DFT results

Cd3ZnS4 in Cm by r²SCAN+D4 → conduction-band effective mass 0.17 m_0
Al4AsP3 in P-43m by RPBE → conduction-band effective mass 0.31 m_0
BiSb3Se2Te4 in Cm, 2D slab, 1-layer slab by PBE+D4 → conduction-band effective mass 0.10 m_0
Ag3CuI4 in P-43m by PBE+D3 → conduction-band effective mass 0.16 m_0
SnGeSSe in Pmc2_1, 2D slab, 1-layer slab by rev-vdW-DF2 → conduction-band effective mass 0.54 m_0
Al2In2P3Sb in Amm2 by PBEsol → conduction-band effective mass 0.12 m_0
AlSc2YN4 in P2/m by PBE → conduction-band effective mass 0.22 m_0
Zr3Si3N8 in R-3m by revPBE → conduction-band effective mass 0.52 m_0
Ga2Al3AsSb4 in Imm2 by LDA (remark: doubtful) → conduction-band effective mass 0.03 m_0
CuTeBr in Fddd by PBE+D3(BJ) → conduction-band effective mass 0.39 m_0
ZnInSiN3 in Cc by revPBE → conduction-band effective mass 0.21 m_0
alpha-MoO3 in Pnma, 2D slab, 1-layer slab by rev-vdW-DF2 → conduction-band effective mass 0.60 m_0
AlIn2As3 in Pm by revPBE+D3(BJ) → conduction-band effective mass 0.03 m_0
Sb2S3 in R-3m, 2D slab, 1-layer slab by rev-vdW-DF2 → conduction-band effective mass 0.16 m_0
Pb6S5Se in C2/m by PBE (remark: doubtful: the gap is so narrow that the bands may be inverted) → conduction-band effective mass 0.14 m_0
TaCu3SeS3 in R3m by PBEsol → conduction-band effective mass 1.20 m_0
GaIn2Al3N6 in P1 by r²SCAN → conduction-band effective mass 0.23 m_0
SnGe3Hf2N8 in Pm by PBE → conduction-band effective mass 0.26 m_0
Bi2Pb2Sr2AsCl3 in Cm by PBE (remark: doubtful: the gap is so narrow that the bands may be inverted) → conduction-band effective mass 0.22 m_0
MoW2S5Se in Cm, 2D slab, number of layers: 2 by LDA → conduction-band effective mass 0.39 m_0
Zn2NaKF6 in Fm-3m by PBE → conduction-band effective mass 0.45 m_0
SnGeS4 in I4_1/a, 2D slab, number of layers: 2 by PBE+D3(BJ) → conduction-band effective mass 0.26 m_0
monoclinic GeP, 2D slab, number of layers: 2 by LDA → conduction-band effective mass 0.28 m_0
1T-HfS2 in P-3m1, sheet, 1 layer by rVV10 → conduction-band effective mass 0.44 m_0
W2MoS6 in Cm, 2D slab, 1-layer slab by r²SCAN+D3(BJ) → conduction-band effective mass 0.35 m_0
GeSb2Se2Te2 in R3m by r²SCAN+rVV10 (remark: doubtful) → conduction-band effective mass 0.18 m_0
Sn2Ge6Se7S in Cm by LDA → conduction-band effective mass 0.22 m_0
Li4SiCPN3 in Amm2 by PBE → conduction-band effective mass 0.62 m_0
SnMg2SiN4 in I-4 by PBE+D3 → conduction-band effective mass 0.27 m_0
MnSb2F12 in P-1, 2D slab, 1-layer slab by rVV10 → conduction-band effective mass 0.87 m_0
NiPbI4 in C2/m, 2D slab, 1-layer slab by LDA (remark: doubtful) → conduction-band effective mass 1.00 m_0
La2OSeS in Pmn2_1 by PBEsol → conduction-band effective mass 0.64 m_0